phonons at Γ and the response to a field (r2SCAN) gives Cd4Sb4AsP3 [C2] (temperature: 600, bands: hse06, carriers: electrons, doping: 19) a static permittivity, as AMSET was given it of 13.5 and a polar phonon's effective energy of 16 meV.
phonons at Γ and the response to a field (r2SCAN) predicts that WMoO6 [Pc] (temperature: 900, bands: hse06, carriers: electrons, doping: 19) has a static permittivity, as AMSET was given it of 25.8 and a polar phonon's effective energy of 84 meV.
phonons at Γ and the response to a field (r2SCAN+rVV10) predicts that PtSiS [P213] (temperature: 900, bands: hse06, carriers: holes, doping: 19) has a static permittivity, as AMSET was given it of 18.3 and a polar phonon's effective energy of 47 meV.
phonons at Γ and the response to a field (r2SCAN) predicts that TlInS2-III [P63/mmc] (temperature: 600, bands: hse06, carriers: electrons, doping: 19) has a static permittivity, as AMSET was given it of 38.1 and a polar phonon's effective energy of 27 meV.
phonons at Γ and the response to a field (r2SCAN+rVV10) predicts that indium monoselenide [Pnnm] (temperature: 600, bands: hse06, carriers: electrons, doping: 19) has a static permittivity, as AMSET was given it of 18.3 and a polar phonon's effective energy of 22 meV.
phonons at Γ and the response to a field (r2SCAN) predicts that Cu2ZnSiTeS3 [Cm] has a static permittivity, as AMSET was given it of 10.2 and a polar phonon's effective energy of 34 meV.
phonons at Γ and the response to a field (r2SCAN+rVV10) gives KMgBi [P4/nmm] (temperature: 900, bands: hse06, carriers: holes, doping: 19) a static permittivity, as AMSET was given it of 12.3 and a polar phonon's effective energy of 19 meV.
phonons at Γ and the response to a field (r2SCAN+rVV10) gives Mg3Cd5Se16 [R-3] (temperature: 600, bands: hse06, carriers: holes, doping: 19) a static permittivity, as AMSET was given it of 13.2 and a polar phonon's effective energy of 21 meV.
phonons at Γ and the response to a field (r2SCAN) predicts that Na2ZnPbSn4 [Cc] (temperature: 600, bands: hse06, carriers: holes, doping: 19) has a static permittivity, as AMSET was given it of 32.6 and a polar phonon's effective energy of 12 meV.
phonons at Γ and the response to a field (r2SCAN) gives Se2S [P21/c] (temperature: 900, bands: hse06, carriers: electrons, doping: 19) a static permittivity, as AMSET was given it of 6.2 and a polar phonon's effective energy of 13 meV.
phonons at Γ and the response to a field (r2SCAN+rVV10) gives AuAlTe2 [I-42d] (temperature: 600, bands: hse06, carriers: holes, doping: 19) a static permittivity, as AMSET was given it of 13.7 and a polar phonon's effective energy of 12 meV.
phonons at Γ and the response to a field (r2SCAN+rVV10) predicts that Sn2As3P [Cm] (temperature: 900, bands: hse06, carriers: holes, doping: 19) has a static permittivity, as AMSET was given it of 16.3 and a polar phonon's effective energy of 24 meV.
phonons at Γ and the response to a field (r2SCAN) predicts that CuAu2TaTe4 [P-42m] (temperature: 600, bands: hse06, carriers: holes, doping: 19) has a static permittivity, as AMSET was given it of 9.7 and a polar phonon's effective energy of 11 meV.
phonons at Γ and the response to a field (r2SCAN) gives CdZnSb2 [P21/c] (temperature: 600, bands: hse06, carriers: holes, doping: 19) a static permittivity, as AMSET was given it of 29.6 and a polar phonon's effective energy of 11 meV.
phonons at Γ and the response to a field (r2SCAN+rVV10) gives Se11S [C2] a static permittivity, as AMSET was given it of 11.0 and a polar phonon's effective energy of 17 meV.
phonons at Γ and the response to a field (r2SCAN+rVV10) predicts that KGeSb [P63mc] (temperature: 300, bands: hse06, carriers: electrons, doping: 19) has a static permittivity, as AMSET was given it of 12.0 and a polar phonon's effective energy of 17 meV.
phonons at Γ and the response to a field (r2SCAN+rVV10) predicts that Y3Au3Sb4 [I-43d] (temperature: 600, carriers: holes, doping: 19) has a static permittivity, as AMSET was given it of 29.7 and a polar phonon's effective energy of 15 meV.
phonons at Γ and the response to a field (r2SCAN) gives Cs4CdGa12Sb6P4 [Cm] a static permittivity, as AMSET was given it of 17.8 and a polar phonon's effective energy of 21 meV.
phonons at Γ and the response to a field (r2SCAN+rVV10) gives SnGeTe2 [R3m] (temperature: 600, bands: hse06, carriers: holes, doping: 19) a static permittivity, as AMSET was given it of 168.7 and a polar phonon's effective energy of 17 meV.
phonons at Γ and the response to a field (r2SCAN) predicts that KInSb3P [P21/m] has a static permittivity, as AMSET was given it of 13.3 and a polar phonon's effective energy of 20 meV.
phonons at Γ and the response to a field (r2SCAN) predicts that CdZnSbAs [P21/c] has a static permittivity, as AMSET was given it of 28.8 and a polar phonon's effective energy of 13 meV.
phonons at Γ and the response to a field (r2SCAN) predicts that MgNb4Se8 [F-43m] (temperature: 600, bands: hse06, carriers: holes, doping: 19) has a static permittivity, as AMSET was given it of 19.7 and a polar phonon's effective energy of 23 meV.
phonons at Γ and the response to a field (r2SCAN) predicts that AgCuAl2Se4 [I-42m] has a static permittivity, as AMSET was given it of 8.7 and a polar phonon's effective energy of 38 meV.
phonons at Γ and the response to a field (r2SCAN+rVV10) predicts that InBP2 [I-42d] (temperature: 300, bands: hse06, carriers: holes, doping: 19) has a static permittivity, as AMSET was given it of 12.8 and a polar phonon's effective energy of 30 meV.